Task: estimate the r2SCAN with HSE06 band edges result for Mg on Al's site in AgCuAl2S4 (I-42m) (in the growth that favours it most).
Answer: defect formation energy with E_F halfway between the VBM and CBM -0.27 eV